{"formula": "MnTe", "sg": "P63/mmc", "case": "(11-20) surface, 4.1 Å film", "xc": "PET-OMat-S (machine-learned potential)", "remark": "not the ground state", "γ_surf [J/m^2]": 0.20}
{"formula": "CdInAlO4", "sg": "R3m, No. 160", "case": "(11-20) surface plane, 5.0 Å thick", "xc": "MACE-MPA-0+D3(BJ) (machine-learned potential)", "γ_surf [J/m^2]": 1.21}
{"formula": "InF3", "sg": "R-3c", "case": "(11-20) surface, 5.4 Å film", "xc": "r²SCAN+D4", "remark": "doubtful: it includes the strain energy of another functional's geometry", "γ_surf [J/m^2]": 0.90}
{"formula": "CuGaSSe", "sg": "P3m1", "case": "(11-20) surface, 3.9 Å film", "xc": "PET-MAD-S 1.6 (machine-learned potential)", "γ_surf [J/m^2]": 0.21}
{"formula": "Cd2AsCl", "sg": "P3m1, No. 156", "case": "(11-20) surface plane, 4.4 Å thick", "xc": "MACE-MPA-0 (machine-learned potential)", "γ_surf [J/m^2]": 0.08}
{"formula": "zinc-blende GaN", "sg": "F-43m", "case": "(110) surface, 6.4 Å film", "xc": "PET-OMat-S (machine-learned potential)", "γ_surf [J/m^2]": 1.72}
{"formula": "NbW4", "sg": "I4/mmm, No. 139", "case": "(110) surface plane, 6.7 Å thick", "xc": "PBEsol", "γ_surf [J/m^2]": 3.49}
{"formula": "Ti2CN", "sg": "R-3m", "case": "(10-10) surface, 5.2 Å film", "xc": "PET-OMAD-S (machine-learned potential)", "γ_surf [J/m^2]": 3.89}
{"formula": "zinc-blende aluminum monophosphide", "sg": "F-43m, No. 216", "case": "(110) surface plane, 11.7 Å thick", "xc": "PET-MAD-S 1.6 (machine-learned potential)", "γ_surf [J/m^2]": 0.99}
{"formula": "PtNiAl2", "sg": "Pmn21, No. 31", "case": "(100) surface plane, 6.2 Å thick", "xc": "PET-OMAD-S (machine-learned potential)", "γ_surf [J/m^2]": 1.72}
{"formula": "Ti3MoN2", "sg": "Imm2, No. 44", "case": "(100) surface plane, 4.1 Å thick", "xc": "LDA", "remark": "doubtful: it includes the strain energy of another functional's geometry", "γ_surf [J/m^2]": 2.27}
{"formula": "Sn", "sg": "Cmce", "case": "(001) surface, 12.9 Å film", "experiment": "Sn (I41/amd): mean surface energy = 0.685 J/m² (at the melting point)", "xc": "PBEsol", "remark": "doubtful: it includes the strain energy of another functional's geometry", "γ_surf [J/m^2]": 0.47}
{"formula": "ThPd2Si2", "sg": "I4/mmm", "case": "(100) surface, 6.3 Å film", "xc": "PET-OMat-S (machine-learned potential)", "γ_surf [J/m^2]": 1.48}
{"formula": "LaMgSi", "sg": "I41md", "case": "(110) surface, 4.6 Å film", "xc": "LDA", "γ_surf [J/m^2]": 1.10}
{"formula": "NaFeAs", "sg": "P4/nmm", "case": "(100) surface, 7.7 Å film", "xc": "LDA", "remark": "doubtful", "γ_surf [J/m^2]": 1.34}
{"formula": "ordered BaGe0.5Si0.5", "sg": "Amm2, No. 38", "case": "(010) surface plane, 7.5 Å thick", "xc": "AM05", "remark": "doubtful: it includes the strain energy of another functional's geometry", "γ_surf [J/m^2]": 0.96}
{"formula": "PdAuSn8", "sg": "C222, No. 21", "case": "(010) surface plane, 11.5 Å thick", "xc": "PBEsol", "γ_surf [J/m^2]": 0.46}
{"formula": "BeZnO2", "sg": "I-42d, No. 122", "case": "(110) surface plane, 9.1 Å thick", "xc": "SevenNet-0 (machine-learned potential)", "γ_surf [J/m^2]": 1.03}
{"formula": "MnRh", "sg": "Pm-3m", "case": "(110) surface, 8.5 Å film", "xc": "SevenNet-0 (machine-learned potential)", "γ_surf [J/m^2]": 1.53}
{"formula": "CoPtNi", "sg": "I4mm, No. 107", "case": "(110) surface plane, 9.3 Å thick", "xc": "PBEsol", "γ_surf [J/m^2]": 2.49}
{"formula": "Sr2TiSnO6", "sg": "I4/m, No. 87", "case": "(100) surface plane, 11.2 Å thick", "xc": "LDA", "remark": "doubtful: it includes the strain energy of another functional's geometry", "γ_surf [J/m^2]": 1.31}
{"formula": "NaMgAs", "sg": "P4/nmm", "case": "(001) surface, 14.2 Å film", "xc": "LAK", "remark": "doubtful: it includes the strain energy of another functional's geometry", "γ_surf [J/m^2]": 0.32}
{"formula": "AgAl", "sg": "R-3m, No. 166", "case": "(11-20) surface plane, 4.4 Å thick", "xc": "PBE", "γ_surf [J/m^2]": 0.97}
{"formula": "AuCu3Sn4", "sg": "P-3m1, No. 164", "case": "(10-10) surface plane, 10.8 Å thick", "xc": "r2SCAN", "γ_surf [J/m^2]": 0.80}